Task: estimate the DFT-r2SCAN result for Y2Fe2Rh3B4 (Fmmm).
Answer: Vzz(Y) 7.73 ×10²¹ V/m², yttrium electric field gradient (EFG) asymmetry parameter 0.98, Vzz(Fe) -7.44 ×10²¹ V/m², iron electric field gradient (EFG) asymmetry parameter 0.35, Vzz(B) 0.73 ×10²¹ V/m² and boron electric field gradient (EFG) asymmetry parameter 0.73